First-principles data

According to r²SCAN, Ca4LuO(BO3)3 [Cm, #8] (remark: without LO-TO splitting) has a top zone-centre optical mode of 1363 cm^-1. According to r2SCAN+rVV10, PdSnS3 (palladium tin sulfide) [C2/m, #12] (remark: without LO-TO splitting) has a top zone-centre optical mode of 387 cm^-1.